First-principles data

[PBEsol] tetragonal GeMn₄Ru₂Si in P4̄m2, No. 115 (remark: doubtful): density = 9.012 g/cm³, mean distance to the nearest neighbour = 2.492 Å, mean distance from Si to its 8 nearest neighbours = 2.486 Å, mean distance from Ge to its 8 nearest neighbours = 2.516 Å